Calculated properties

ωB97M-V//ωB97X-D3(BJ) run on the product complex of the gas-phase ligand exchange GaF3 + AlH(CH3)2 → GaHF2 + Al(CH3)2F, singlet (remark: not checked against measurements) finished: H − H(separated reactants) at 298 K = -323.4 kJ mol⁻¹
PBEsol ΔSCF on r2SCAN+rVV10 geometries run on (0001) surface of α-quartz (SiO2) with 9.7 geminal silanol groups per nm², C atom (in C12H33N4Zr; bonded to 2 H, N and C; C-N 1.45 Å, C-C 1.53 Å; one of 3 alike) of reacted Zr(NEtMe)4 (turned into C12H33N4Zr (with H from the slab, on O)), coverage = 0.70/nm2 (remark: not checked against measurements; other products may be lower) finished: core-level C 1s binding-energy shift (relative to C bonded to 2 H, N and C in gaseous Zr(NEtMe)4) = -0.10 eV
r2SCAN+rVV10 run on vacuum-separated HfO2 (001) slab containing 6 cation layers and constructed from the monoclinic structure (space group P21/c), 26 Å² surface cell, 2 O swapped for NH on each of the top and bottom faces (remark: not checked against measurements) finished: mean d(M–N_4c) at the surface = 2.18 Å, average Bader charge on surface N atoms bonded to 4 cations = -1.72 e, mean cation–NH2 bond distance for 2-fold coordinated NH2 at the surface = 2.33 Å, ⟨q_Bader⟩ of μ_2-NH2 at the surface = -0.67 e, mean d(M–O_2c) at the surface = 2.02 Å, average Bader charge on surface O atoms bonded to 2 cations = -1.29 e
HSE06 on r2SCAN+rVV10 geometries run on vacuum-separated ZrO2 (010) slab containing 6 cation layers and constructed from the monoclinic structure (space group P21/c), clean slab with optimized in-plane lattice vectors, areas as cleaved (remark: not checked against measurements; the k-mesh can miss a band edge) finished: Eea relative to the bulk conduction-band edge (mean of both sides) = 3.58 eV
LAK + Boltzmann transport with a constant mean free path run on ThCr2Si2-type BaNi2As2, structure optimized with r2SCAN (remark: not checked against measurements) finished: orbital magnetoresistance with the field perpendicular to the current (three-axis average, field × mean free path = 100 T nm) = 1.1 %, orbital magnetoresistance with the field perpendicular to the current (three-axis average, field × mean free path = 1000 T nm) = 36 %, longitudinal orbital MR (three-axis average, field × mean free path = 100 T nm) = 0.26 %, longitudinal orbital MR (three-axis average, field × mean free path = 1000 T nm) = 9.7 %
rev-vdW-DF2 run on deposition of IrAl(s) from IrF6(g) and 3/2 Al(CH3)3(g), releasing 1/2 AlF3(g) and 9/2 CH3F(g) (remark: this method missed its lab check, putting depositions too far uphill) finished: reaction energy without zero-point or thermal corrections = -7.72 eV, Gibbs reaction energy at 200 °C, all gases at 1 bar each = -8.85 eV, Gibbs reaction energy at 300 °C, all gases at 1 bar each = -9.12 eV, Gibbs reaction energy at 400 °C, all gases at 1 bar each = -9.36 eV
RPBE run on interstitial O at the coincidence interface of RuAl(110) with Ti-terminated TiN(111), Γ = 1/1.64 atoms/nm², 13:21 interface supercell, twisted by 11.3°, TiN lattice strained 1.7% and -1.2% (remark: the same calculation in r2SCAN missed its lab check; an idealized interface, with no sites tried inside the TiN; the conductor would break within itself first) finished: effect of solute on work of separation, per solute atom, Rice-Wang (positive = cohesion-enhancing, negative = embrittling), RuAl-side fracture surface carrying the solute = -0.19 eV
transition-state theory on r2SCAN+rVV10 run on Cu2O(100) with 5.6 bridging OH/nm² (model of native copper oxide), bis(ethylcyclopentadienyl)ruthenium adsorbed, slab cell with a surface area of 1.43 nm² (remark: not checked against measurements) finished: Arrhenius parameter Ea of molecular desorption at 250 °C = 1.01 eV, log10 A (s⁻¹), molecular desorption, 250 °C = 17.7, log10 k_des (k_des in s⁻¹) for desorption of the intact molecule at 150 °C = 5.6, log10 k_des (k_des in s⁻¹) for desorption of the intact molecule at 250 °C = 8.0, log10 k_des (k_des in s⁻¹) for desorption of the intact molecule at 350 °C = 9.5, log10 k_des (k_des in s⁻¹) for desorption of the intact molecule at 450 °C = 10.6
r2SCAN-D4//ωB97X-D3(BJ) run on gas-phase dissociative electron attachment e⁻ + ZrCl2(NEt2) → ZrCl2⁻ + NEt2 (remark: not checked against measurements) finished: thermodynamic threshold (T = 0 K) = 2.61 eV
DFT (PBEsol) run on antipolar orthorhombic (Pbca) HfO2 with Mg on 3.12% of the cation sites and compensating vacancies on 1.56% of the O sites, clamped to the polar phase's (111) plane at -3% biaxial strain, in its own lowest orientation, one quasi-random Hf31MgO63 cell (remark: not checked against measurements) finished: energy relative to the polar o-phase (Pca2_1) film = -23.3 meV per formula unit
scalar-relativistic r2SCAN run on oxygen–silver neutral-atom pair in isolation, in the lowest electronic state located finished: energy of the next electron configuration found above the lowest at 1.6 Å separation = 0.54 eV, energy of the next electron configuration found above the lowest at 1.8 Å separation = 0.91 eV
LAK with a full core hole on r2SCAN geometries run on a-InZnO (In:Zn = 1:3), O atom (neighbours Zn at 1.88 Å (which has 4 O), Zn at 2.02 Å (5 O), Zn at 2.06 Å (4 O), In at 2.32 Å (4 O); 3.4 Å from the defect) at an O vacancy (charge 0; the missing O was bonded to 1 In and 3 Zn; nearest metals Zn at 1.7 Å, In at 1.9 Å, Zn at 1.9 Å, Zn at 2.2 Å and Zn at 3.0 Å), convolved with a 1 eV broadening function, energies calibrated on the observed peak of ZnO (remark: such values missed their lab check; a learned potential made the glass; it may ionize in a larger cell) finished: rising-edge energy at 0.25 Mb in the O K-edge absorption spectrum = 531.22 eV, centroid energy of the O K-edge absorption spectrum between 528 and 548 eV = 538.47 eV, oxygen K-edge absorption peak energy (1st of 4 peaks) = 533.2 eV, position of the 2nd of 4 oxygen K-edge absorption peaks = 536.1 eV, O K-edge absorption peak energy (3rd of 4 peaks) = 538.5 eV, energy position of peak 4 of 4 in the O K-edge X-ray absorption near-edge structure = 540.6 eV
HSE06 hybrid DFT run on Si vacancy near the SiO2/Si0.75Ge0.25(001) interface (Si0.75Ge0.25 strained to Si), depth in Si0.75Ge0.25 = 8.9 Å relative to interface 2, first-shell neighbours 1×Ge, 3×Si (remark: one site in one model; one charge is only metastable; not converged with the cell's size; this method missed its lab check) finished: trap energy ET − Ev in Si0.75Ge0.25 band-edge reference, vertical transition +2 → +1 = -0.09 eV, Franck-Condon relaxation energy in charge state +1 after the vertical transition from +2 = 0.23 eV, trap energy ET − Ev in Si0.75Ge0.25 band-edge reference, vertical transition +1 → +2 = -0.53 eV, Franck-Condon relaxation energy in charge state +2 after the vertical transition from +1 = 0.21 eV, configuration-coordinate difference ΔQ between the +2 and +1 charge states = 7.0 amu^½ Å
rev-vdW-DF2 run on CHCCH adsorbed on Ru(10-11) (remark: this method missed its lab check) finished: formation energy referenced to gas-phase CH4 and H2 = 2.20 eV
HSE06+rVV10 on r2SCAN+rVV10 geometries run on isolated Re atom on a suspended pristine 1T-HfSe2 monolayer (remark: not checked against measurements) finished: out-of-plane migration barrier through the layer from the landing site = 1.40 eV
r2SCAN+rVV10 run on atomic Cl adsorbed on Si0.5Ge0.5(100), with OH on each dimer's Si and H on its Ge, on alternate sides of the row, adsorbate loading of 0.82 per nm² (remark: not checked against measurements; one random arrangement of the alloy; a bond of the surface opens) finished: electronic adsorption energy ΔE_ads, exothermic negative = -2.36 eV, adsorption energy referenced to half a gas-phase Cl2 molecule = -1.05 eV
PBEsol ΔSCF on r2SCAN+rVV10 geometries run on clean (110)-oriented RuAl surface, surface Al atom (bonded to 6 Ru and 4 Al, and to I of the adsorbate; 0.1 Å below the adsorbate-free surface's top heavy atom; one of 2 alike) beside intact adsorbed SiI4, coverage = 1.00/nm2 (remark: its lab check passed, but had no case like this; its calibration, in a metal, may not carry over; at best metastable, as a reacted form is lower) finished: Al 2p3/2 core-electron binding energy (CEBE) from EF on a scale anchored to one measured line = 71.99 eV
HISS run on one added water molecule (whole or as two hydroxyls) in amorphous InGaZnO4 of low density (5.24 g/cm³), at a site beside a void where it rests at charge 0 as two hydroxyls, with O bonded to Ga at 1.97 Å, Zn at 2.06 Å, In at 2.42 Å, and O bonded to Ga at 1.96 Å, Ga at 1.98 Å, Fermi level at the conduction band minimum, against water vapour (remark: a learned potential made the glass; not checked against measurements, and a related check on crystals missed; without dispersion; one site in one model) finished: charged-state formation energy (q = 0) = -1.35 eV
r2SCAN meta-GGA run on non-crystalline In–Ga–Zn oxide with [In]:[Ga]:[Zn] = 1:1:2, In atom (neighbours O at 2.01, 2.10, 2.21, 2.23 and 2.28 Å; nearest metal Zn at 3.01 Å; 2.24 Å from the defect) at an O vacancy (charge +1; the missing O was bonded to 1 In, 1 Ga and 2 Zn; nearest metals Zn at 1.9 Å, Zn at 1.9 Å, In at 2.2 Å, Ga at 2.9 Å and Ga at 3.6 Å) (remark: not checked against measurements; a learned potential made the glass; it may ionize in a larger cell; this method's Ga and In couplings were 30 to 70% too small in two measured radicals; the isotropic part lacks core polarization; this form is never the stable one in HSE06) finished: isotropic hyperfine parameter a for In-115 = 185 MHz, ¹¹⁵In A-tensor principal value (smallest by absolute value) = 165 MHz, intermediate-magnitude principal value of the ¹¹⁵In hyperfine tensor = 171 MHz, largest-magnitude principal value of the ¹¹⁵In hyperfine tensor = 218 MHz
r2SCAN+rVV10 run on Mg-doped antipolar orthorhombic Pbca ZrO2 with 3.12% Mg on the cation sites and 1.56% charge-compensating O vacancies on the O sites, -2% biaxial strain relative to the polar phase's (111) plane, lowest-energy orientation for this phase, one Zr31MgO63 SQS cell (remark: not checked against measurements) finished: energy relative to the polar o-phase (Pca2_1) film = -17.9 meV per formula unit
ωB97M(2)//PBE0-D3(BJ) run on the gas-phase reaction Se(SiMe3)2 + H2O → Se(SiMe3)(OH) + SiHMe3 (remark: not checked against measurements) finished: ΔH(298 K) of reaction = 191.9 kJ mol⁻¹
CCSD(T)//PBE0-D3(BJ) run on gas-phase reaction V(OH)4 → V(OH)3 + OH (remark: not checked against measurements; a large T1 diagnostic) finished: BDE_298 = 389.4 kJ mol⁻¹
DFT (PBEsol) run on wurtzite-structure GaN containing 25 at.% calcium and 12.5 at.% tantalum relative to total cations, zero stress, one Ga30Ca12Ta6N48 SQS supercell, best unconstrained minimum-energy path found for switching 48 f.u. (remark: not checked against measurements) finished: polarisation switching barrier = 52.5 meV per formula unit
r2SCAN+rVV10//rev-vdW-DF2 run on β-Mo2N(001) surface reaction MoONCl3(ad) + H(ad) → MoONCl2(ad) + HCl(ad) (Mo/N termination) (remark: the same calculation in rev-vdW-DF2 missed its lab check; the saddle is mainly another motion than the bond's breaking) finished: activation energy relative to the separately adsorbed reactants = 2.30 eV